With harmonic transition-state theory on r2SCAN+rVV10//rev-vdW-DF2, we obtain for the surface reaction cyclo[CH(SiI3)CHCHCHCH](ads) → cyclo[CH(SiI2)CHCHCHCH](ads) + I(ads) on tetragonal MoSi2(112) (Si termination) (remark: the same calculation in rev-vdW-DF2 missed its lab check on barriers; the surface itself rearranges; the barrier may be too low, as DFT didn't follow the whole path) a log₁₀(k_−1/s⁻¹), reverse step, per site with θ = 1 for each reacting adsorbate, T = 300 °C of -4.4.

With harmonic transition-state theory on RPBE//rev-vdW-DF2, we obtain for the surface reaction BBr(ads) → B(ads) + Br(ads) on Mo(111) (remark: no saddle, as the path falls straight to the products; a reactant or product has no intact minimum) a log₁₀(k_−1/s⁻¹), reverse step, per site with θ = 1 for each reacting adsorbate, T = 300 °C of -11.5.

With harmonic transition-state theory on r2SCAN+rVV10//rev-vdW-DF2, we obtain for the reaction Ru(C2H5)Cp(CO)* → Ru(C2H5)(CO)* + (Cp)* on Ru(10-11) (remark: the same calculation in rev-vdW-DF2 missed its lab check on barriers; the barrier may be far too high, as the path may not begin at the reactant's lowest pose; the path may not begin at the reactant's pose) a log₁₀(k_−1/s⁻¹), reverse step, per site with θ = 1 for each reacting adsorbate, T = 300 °C of 0.1.

With harmonic transition-state theory on optB88-vdW//rev-vdW-DF2, we obtain for surface decomposition of Al(CH3)2Cl* to Al(CH3)2* + Cl* on the Al termination of Al3Ti(110) (remark: the same calculation in rev-vdW-DF2 missed its lab check on barriers; only an estimate, as no saddle converged) a log₁₀(k_−1/s⁻¹), reverse step, per site with θ = 1 for each reacting adsorbate, T = 300 °C of 12.1 and a base-10 logarithm of the reactive sticking coefficient at 300 °C of 0.0.

Calculations on the reaction CO* → C* + O* on Rh(111) precovered with 4.0 CHC per nm² (cell cross-section 1.01 nm^2) with harmonic transition-state theory on rev-vdW-DF2 (remark: this method missed its lab check on clean surfaces' barriers; the surface itself rearranges; the layer rearranges into a lower form than its reference; the barrier may be too high, as the path starts above the reactants' lowest state; the layer rearranges into a higher form than its reference, and a lower one may exist) yield a log₁₀(k_−1/s⁻¹), reverse step, per site with θ = 1 for each reacting adsorbate, T = 300 °C of -2.8.

Calculations on F–H bond scission in adsorbed HF on Ir(111) with a F precoverage of 7.8 × 10^14 cm⁻² (cell cross-section 1.03 nm^2) with harmonic transition-state theory on r2SCAN+rVV10//rev-vdW-DF2 (remark: the same calculation in rev-vdW-DF2 missed its lab check on clean surfaces' barriers; only an estimate, as no saddle converged; may be too fast, as any rise to the separated fragments isn't counted; a reactant or product has no intact minimum) yield a log₁₀(k_−1/s⁻¹), reverse step, per site with θ = 1 for each reacting adsorbate, T = 300 °C of 7.6.

Calculations on Ti(CH3)Cl3* + SiCl3* -> Ti(CH3)Cl2* + SiCl4* on Si-terminated C54-TiSi2 (111) with harmonic transition-state theory on optB88-vdW//rev-vdW-DF2 (remark: the same calculation in rev-vdW-DF2 missed its lab check on barriers; a pose that displaces a surface atom is lower; only an estimate, as no saddle converged) yield a log₁₀(k_−1/s⁻¹), reverse step, per site with θ = 1 for each reacting adsorbate, T = 300 °C of 9.5.

Calculations on surface decomposition of SiBrI* to SiBr* + I* on the Si termination of TaSi2(10-12) with harmonic transition-state theory on r2SCAN+rVV10//rev-vdW-DF2 (remark: the same calculation in rev-vdW-DF2 missed its lab check on barriers; the surface itself rearranges) yield a log₁₀(k_−1/s⁻¹), reverse step, per site with θ = 1 for each reacting adsorbate, T = 300 °C of 3.7.

Calculations on AlI3* + CoCl2* -> AlClI3* + CoCl* on Al/Co-terminated CoAl (110) with harmonic transition-state theory on optB88-vdW//rev-vdW-DF2 (remark: the same calculation in rev-vdW-DF2 missed its lab check on barriers; the program warned about an electronic state; close to its periodic image, so may depend on the cell's size; only an estimate, as no saddle converged) yield a log₁₀(k_−1/s⁻¹), reverse step, per site with θ = 1 for each reacting adsorbate, T = 300 °C of 11.9.

With harmonic transition-state theory on optB88-vdW//rev-vdW-DF2, we obtain for the reaction W((CH3)3CN)* + O* → W(CH3C(CH2)(CH3)N)* + OH* on W(110) (remark: the same calculation in rev-vdW-DF2 missed its lab check on barriers; the barrier may be far too high, as the path may not begin at the reactant's lowest pose) a log₁₀(k_−1/s⁻¹), reverse step, per site with θ = 1 for each reacting adsorbate, T = 300 °C of 3.9.

With harmonic transition-state theory on r2SCAN+rVV10//rev-vdW-DF2, we obtain for the dissociation of adsorbed Mo(C6H6)(NH3) into adsorbed Mo(C6H6)(NH2) and H on Mo/N-terminated β-Mo2N(001) (remark: the same calculation in rev-vdW-DF2 missed its lab check on barriers) a log₁₀(k_−1/s⁻¹), reverse step, per site with θ = 1 for each reacting adsorbate, T = 300 °C of -1.0.

With harmonic transition-state theory on RPBE//rev-vdW-DF2, we obtain for surface decomposition of SiBrI* to SiI* + Br* on the Si termination of NbSi2(10-12) (remark: a pose with a barely broken bond is lower) a log₁₀(k_−1/s⁻¹), reverse step, per site with θ = 1 for each reacting adsorbate, T = 300 °C of 3.4.

Calculations on SiBr3I* → SiBr2I* + Br* on the Si-terminated tetragonal WSi2(112) surface with harmonic transition-state theory on r2SCAN+rVV10//rev-vdW-DF2 (remark: the same calculation in rev-vdW-DF2 missed its lab check on barriers; the barrier may be far too high, as the path may not begin at the reactant's lowest pose; the saddle is mainly another motion than the bond's breaking) yield a log₁₀(k_−1/s⁻¹), reverse step, per site with θ = 1 for each reacting adsorbate, T = 300 °C of -6.4 and a base-10 logarithm of the reactive sticking coefficient at 300 °C of -2.1.

Calculations on the bond-breaking step that turns adsorbed SiF2N(CH3)2 into adsorbed SiFN(CH3)2 plus fluorine adatom on Ni/Si-terminated NiSi(111) with harmonic transition-state theory on optB88-vdW//rev-vdW-DF2 (remark: the same calculation in rev-vdW-DF2 missed its lab check on barriers; the surface itself rearranges; no saddle, as the path falls straight to the products) yield a log₁₀(k_−1/s⁻¹), reverse step, per site with θ = 1 for each reacting adsorbate, T = 300 °C of 5.8.